Computed values

DFT-r2SCAN gives Hf5NiSb2 (I4/mcm) a magnetic moment of 0.19 μB/atom.
When UO3 (P-3m1) is measured, the density is 8.34 g/cm³ (UO3(I), hexagonal, calculated from X-ray cell, X-ray diffraction). DFT-r2SCAN predicts that alpha-uranyl oxide (P-3m1) has a theoretical density of 9.29 g/cc, an energy relative to competing phases of 66 meV/atom and a cohesive energy of 6.67 eV/atom.
As measured, MgBr2 (P-3m1) has a band gap of 8.2 eV. DD-RSH-CAM with spin-orbit coupling predicts that CdI2-type magnesium dibromide has a calculated E_gap of 7.06 eV.
PBE predicts that Os3Ir/Ru(0001), 300 °C, 100 Pa has a lowest energy of exchange with the subsurface layer of -0.25 eV, an E_a(O + H) of 1.66 eV, a barrier for the reaction of OH with atomic hydrogen of 0.72 eV and a base-10 logarithm of the cleaning time in seconds of 1.92.